Computed values

compound	symmetry	system	method	remark	result
(221)[1-10] symmetric tilt grain boundary in C11b MoSi2	-	-	r2SCAN meta-GGA	-	shortest Mo-Mo distance 2.96 Å; shortest Mo-Si distance 2.39 Å; shortest Si-Si distance 2.36 Å
pseudomorphic Os on Ru(0001)	-	-	GGA-PBEsol	the same calculation in r2SCAN+rVV10 missed its lab check on wetting	energy per atom to add monolayer 1 from the unstrained bulk metal (negative if it wets) 0.11 eV; energy per atom to add monolayer 2 from the unstrained bulk metal 0.00 eV; energy per atom to add monolayer 3 from the unstrained bulk metal 0.02 eV; change in surface energy from the first monolayer, against the bulk metal 0.29 J/m²; binding energy per atom of the first monolayer against free atoms (positive if bound) 9.35 eV; energy per atom to bury the first monolayer under the substrate's top layer -0.14 eV
free-standing (111) slab of polar orthorhombic (Pca21) Hf0.5Zr0.5O2 with 5 cation layers	-	Ps along c, interleaved Hf and Zr atomic layers, each surface carrying 4 H2O and the positive one donating 1 H⁺ to the negative one, counts per 45 Å² cell	r2SCAN+rVV10	not checked against measurements	mean cation Bader charge in cation layer 1 (counted from the polarization's positive face) 2.68 e; mean cation Bader charge in cation layer 2 (counted from the polarization's positive face) 2.67 e; mean cation Bader charge in cation layer 3 (counted from the polarization's positive face) 2.67 e; mean cation Bader charge in cation layer 4 (counted from the polarization's positive face) 2.67 e; mean cation Bader charge in cation layer 5 (counted from the polarization's positive face) 2.67 e
the gas-phase dissociative ionization e⁻ + i-C3F7OCH3 → CH3OC(CF3)2⁺ + F + 2 e⁻	-	parent molecule: heptafluoroisopropyl methyl ether	r2SCAN-D4//ωB97X-D3(BJ)	-	thermochemical threshold energy at 0 K 12.79 eV
MoF6 on fluorinated β-phase Ga2O3(010) with terminal and bridging F densities of 2.9 and 8.7 nm⁻²	-	coverage 0.73 × 10¹⁴ cm⁻², molecular state	r2SCAN+rVV10	the surface is metastable, as it has a lower form	deformation energy of the surface 1.15 eV; deformation energy of the adsorbate 1.91 eV; interaction energy of the deformed adsorbate and surface -4.18 eV; nonlocal dispersion term of the adsorption energy -0.38 eV
the gas-phase ion-pair formation e⁻ + W(tBu)F5 → WF5⁻ + tBu⁺ + e⁻	-	-	B2GP-PLYP-D3(BJ)//ωB97X-D3(BJ)	not checked against measurements	thermochemical threshold energy at 0 K 6.32 eV
gas-phase DEA pathway of Ir(SiH3)(CO) with Ir(CO)⁻ as the ionic fragment and SiH3 as the neutral fragment	-	-	CCSD(T)//ωB97X-D3(BJ)	not checked against measurements	thermochemical threshold energy at 0 K 1.48 eV
the reaction SiH2Cl* → SiH2* + Cl* on Mo(110)	-	-	r2SCAN+rVV10//rev-vdW-DF2	the same calculation in rev-vdW-DF2 missed its lab check; the saddle is mainly another motion than the bond's breaking	activation barrier from the adsorbed reactant 0.52 eV
Si	Fd-3m	in shear on (110) along [001], other stresses relaxed	HSE06 on r2SCAN geometries	on a coarse k-mesh that may miss the band edges	band gap (at r2SCAN's highest stress) 0.00 eV
an extra Al atom in amorphous HfSiO4	-	charge +1, mean over cells' lowest sites	r2SCAN meta-GGA	a learned potential made the glass	Bader charge of Al 2.58 e; net spin moment 0 μB
Ta2O5 in the amorphous state	-	one Ar atom, guest in the most stable position of one cell, its centre 2.51 Å from the nearest atom of the empty glass, nearest guest–host pair Ar–O at 2.74 Å	PBE0-D3(BJ) on r2SCAN+rVV10 geometries	not checked against measurements; a learned potential made the glass	solution energy (from the free gas, negative if bound) 0.36 eV
reaction Ti(N(CH3)2)* → Ti* + N(CH3)2* on Si/Ti-terminated C54-TiSi2(131) (axes a < b < c)	-	-	optB88-vdW//rev-vdW-DF2	this method puts whole depositions too far uphill	reaction energy (each species adsorbed separately) 0.62 eV
beta-Si3N4	-	Ir(Si)	r2SCAN with HSE06 band edges	spin-orbit coupling matters here, and is left out; less sure for a partly filled d or f shell; the host's gap may be too narrow	transition level above valence band (+1/0) 1.80 eV; transition level below conduction band (+1/0) 3.97 eV; transition level above valence band (0/-1) 2.92 eV; transition level below conduction band (0/-1) 2.85 eV
3C-SiC	F-43m	Be on C's site	r2SCAN with HSE06 band edges	an unsure finite-size correction; a charge may not be stable	zero phonon line (electron capture at charge +3) 1.23 eV; relaxation energy (electron capture at charge +3) 0.54 eV; mean phonon energy (electron capture at charge +3) 53 meV; lower bound on the Huang Rhys factor (electron capture at charge +3) 10.1; classical barrier to nonradiative capture (electron capture at charge +3) 0.22 eV; emission width at 300 K (electron capture at charge +3) 0.45 eV
regular Ga-O bond near the interface of Al2O3 on GaN(0001)	-	0.1 Å into the amorphous Al2O3 from interface 1, the Ga face, (0001), of GaN against Al2O3, total charge 0, reaction: Ga-O + H2 → Ga-H + H-O	r2SCAN meta-GGA	one path at one site in one model; only H's modes are counted; not checked against measurements	zero-point correction to the forward barrier (with hydrogen) -0.045 eV; zero-point correction to the forward barrier (with deuterium) -0.032 eV; zero-point correction to the reverse barrier (with hydrogen) -0.112 eV; zero-point correction to the reverse barrier (with deuterium) -0.079 eV; zero-point correction to the reaction energy (with hydrogen) 0.067 eV; zero-point correction to the reaction energy (with deuterium) 0.048 eV
Si-terminated IrSi(011) slab (axes b < a < c) carrying adsorbed CHNC	-	-	r2SCAN+rVV10//rev-vdW-DF2	the same calculation in rev-vdW-DF2 missed its lab check	formation energy (against CH4(g), NH3(g) and H2(g)) 4.22 eV
BH3 on fluorinated α-Al2O3(0001), bridging F density 15.3 × 10¹⁴ cm⁻²	-	coverage 0.73 × 10¹⁴ cm⁻², molecular state	r2SCAN+rVV10	-	shortest nonbonded distance from adsorbate B to surface F 2.31 Å; largest change in B-H bond length on adsorption 0.002 Å
GaF3(01-12) slab at its fivefold-coordinated site	-	ligand transfer F* + SiCl2(CH3)2 → Cl* + SiFCl(CH3)2, which hands Cl to a top Ga atom (originally bonded to 5 F), simulation cell with a 2.01 nm² cross-section parallel to the surface	r2SCAN+rVV10	this method missed its lab check on barriers	activation barrier (from the adsorbed state) 0.45 eV; transition-state energy (relative to the separated reactants) -0.66 eV; reverse barrier (from the adsorbed products) 1.00 eV
HfSiO4 in the amorphous state	-	one N2 molecule	transition-state theory on r2SCAN+rVV10	not checked against measurements; a learned potential made the glass; uncertain by an order of magnitude or more; a real film may be far more permeable; in some cells what the saddle joins is unconfirmed, or the top is approximate, as no saddle converged	log10 of the permeability in mol/(m s Pa) (dilute gas, 25 °C, median over 5 cells) -46.1; log10 of the permeability in mol/(m s Pa) (dilute gas, 200 °C, median over 5 cells) -34.7; log10 of the permeability in mol/(m s Pa) (dilute gas, 400 °C, median over 5 cells) -28.9; log10 of the permeability in mol/(m s Pa) (dilute gas, 900 °C, median over 5 cells) -22.7
α-AlF3(01-12) carrying one AlF3 adspecies	-	reaction Al* + 3 F* + HNMe2(g) → AlF2(NMe2)(g) + HF(g) at the added Al atom (originally bonded to 5 F), simulation cell with a 1.92 nm² cross-section parallel to the surface	HSE06-D3(BJ)//r2SCAN+rVV10	r2SCAN+rVV10 missed its lab check on which materials etch	overall reaction energy per atom removed 4.02 eV
SiMe3(OMe) adsorbed on Si0.5Ge0.5(100)-(2×1), with one H on each dimer atom	-	coverage 0.82 per nm², intact	RPA@PBEsol//r2SCAN+rVV10	not checked against measurements; one random arrangement of the alloy	adsorption energy (negative if bound) -0.28 eV
substitutional Cl on the Se site in freestanding 1T-ZrSe2 monolayer	-	-	rev-vdW-DF2	-	most stable charge with Fermi level in mid gap 1 e
periodic stack of TiO2 and GeO2 (101) layers sharing one rutile lattice	-	fully relaxed P21/c cell, 2/1 cation-plane repeat, ideal rutile coordinate system	PBEsol on r2SCAN+rVV10 geometries	not checked against measurements	mean Born effective charge of Ti along a 5.52 e; mean Born effective charge of Ti along b 5.81 e; mean Born effective charge of Ti along c 6.48 e; mean Born effective charge of Ge along a 4.54 e; mean Born effective charge of Ge along b 4.50 e; mean Born effective charge of Ge along c 5.60 e
amorphous indium gallium zinc oxide with an atomic ratio of In:Ga:Zn = 2:1:3	-	O atom (bonded to 3 In and 1 Zn; 2.99 Å from the defect) at interstitial H (charge -1; as a hydroxyl; nearest metals Zn at 2.5 Å, Zn at 2.6 Å, In at 2.7 Å, In at 2.9 Å and Zn at 2.9 Å)	r2SCAN meta-GGA	not checked against measurements; a learned potential made the glass; it may ionize in a larger cell; metals trap two of the electrons, and in HSE06 such forms are almost never as stable as charge +1; without the cell's charged background, about 0.2 eV higher per unit of positive charge; with the core hole its sign may differ	initial-state O 1s binding-energy shift (relative to its element's mean in the defect-free film) 0.10 eV; initial-state O 1s binding-energy shift (relative to the same atom without the defect) -0.28 eV
O vacancy near the interface of nitrided SiO2 on Si(001)	-	0.2 Å into the amorphous SiO2 from interface 1, total charge 0, reaction: Si-Si + H2 → Si-H + H-Si	HSE06 hybrid DFT	one path at one site in one model; an end point may not be fully relaxed; the path dips below its start; not checked against measurements	energy of the initial state relative to the neutral site alone and H2 in the gas 0.66 eV
neutral Xe atom interacting with a neutral Os atom in vacuum	-	lowest electronic state found, classical scattering, repulsive part of the potential, vs. center-of-mass energy	scalar-relativistic Hartree-Fock	not checked against measurements	momentum-transfer cross section (at 100 eV) 5.98 Å²; momentum-transfer cross section (at 300 eV) 3.88 Å²; momentum-transfer cross section (at 1000 eV) 2.22 Å²; momentum-transfer cross section (at 3000 eV) 1.24 Å²
amorphous gallium-zinc oxide (1:1 Ga:Zn)	-	O atom (bonded to 2 Ga and 1 Zn; 2.93 Å from the defect) at an O vacancy holding one H (charge -1; as H on metal; the missing O was bonded to 2 Ga and 1 Zn; nearest metals Ga at 1.9 Å, Zn at 1.9 Å, Ga at 2.4 Å, Zn at 3.2 Å and Ga at 3.3 Å)	r2SCAN meta-GGA	not checked against measurements; a learned potential made the glass; metals trap two of the electrons, and in HSE06 such forms are almost never as stable as charge +1; without the cell's charged background, about 0.2 eV higher per unit of positive charge; with the core hole its sign may differ	initial-state O 1s binding-energy shift (relative to its element's mean in the defect-free film) 0.27 eV; initial-state O 1s binding-energy shift (relative to the same atom without the defect) -0.28 eV
elementary step cyclo[CH(SiI)CHCHCHCH]_ads → Cp_ads + SiI_ads at the nickel/silicon-terminated NiSi(111) surface	-	-	harmonic transition-state theory on RPBE//rev-vdW-DF2	the barrier may be too low, as DFT didn't follow the whole path	log10 of the forward rate constant in s⁻¹ (200 °C) 9.9; log10 of the forward rate constant in s⁻¹ (300 °C) 10.7; log10 of the forward rate constant in s⁻¹ (400 °C) 11.2; log10 of the backward rate constant in s⁻¹ (300 °C, per site at unit coverages) 1.7
orthorhombic Sb2Se3	-	Ge(Sb), 4c Wyckoff site, 6 Se neighbors at an average of 2.95 Å, chemical potentials referenced to the elemental phases (Δμi = 0)	HSE06 hybrid DFT	not checked against measurements	formation energy with Fermi level in mid gap 0.28 eV; most stable charge with Fermi level in mid gap -1 e; formation energy with Fermi level at valence band top (charge +3) -0.93 eV; formation energy with Fermi level at valence band top (charge -1) 1.01 eV
TiN(111) surface with a full O monolayer at bulk-continuation N sites, one in three O present as O-H	-	reaction Ru(tmm)(CO)3 → Ru(tmm)(CO)2* + CO (Ru(tmm)(CO)3 = tricarbonyl(trimethylenemethane)ruthenium), A = 0.93 nm², P = 10 Pa	transition-state theory on optB88-vdW//r2SCAN+rVV10	r2SCAN+rVV10 missed its lab check on sticking probabilities; a structure isn't fully relaxed; an approximate top, which may be no true saddle; with estimated vibrations	Arrhenius activation energy of the reaction from the adsorbed state (250 °C) 1.67 eV; log10 of the rate constant of the reaction from the adsorbed state in s⁻¹ (250 °C) -3.1; log10 of the reverse rate constant in s⁻¹ (250 °C) 5.2; log10 of the reaction probability per collision (250 °C) -13.7
gas-phase ion-pair formation e⁻ + GaMe(OH)2 → Ga(OH)2⁻ + CH3⁺ + e⁻	-	-	B2GP-PLYP-D3(BJ)//ωB97X-D3(BJ)	not checked against measurements	thermochemical threshold energy at 0 K 10.96 eV
oxidative attack of aqueous HO2⁻ on the Ge–Si bond of the Ge(SiH3)2(OH)–SiH3 cluster model of SiGe	-	extra explicit H2O: 3, etchant: 1 mol/L, reaction type: multistep oxidation	ωB97M-V/C-PCM//B3LYP-D4	this method missed its lab check; the change with temperature is unreliable; ωB97M-V's barriers for Ge and SiGe are far above those from measured etch rates	log10 of the Eyring rate per bond in s⁻¹ (80 °C, 1 mol/L of etchant) 6.8